Calculated properties

Si(001)-(2×1):Cl, reaction BH3(g) + Cl* → BH2* + HCl(g) (exchange with a surface group; the two bonds swap partners) at a surface Ge atom next to Si, 2.36 nm² cell | r2SCAN+rVV10 | B-Ge distance at the transition state (a bond that the reaction forms): 2.27 Å | H-Cl distance at the transition state (a bond that the reaction forms): 1.79 Å | B-H distance at the transition state (a bond that the reaction breaks): 1.50 Å | Ge-Cl distance at the transition state (a bond that the reaction breaks): 2.99 Å | lower bound on the transition state's imaginary frequency: 884 cm-1
W-substituted Pd(111) (one host atom replaced in the top layer) | r2SCAN+rVV10 on rescaled rev-vdW-DF2 geometries (remark: the same calculation in rev-vdW-DF2 missed its lab check on pure metals) | substitution energy (W taken from solid W, Pd returned to solid Pd): -0.44 eV | segregation energy (from the like site 4.5 Å deep, negative if this site is favored): 0.93 eV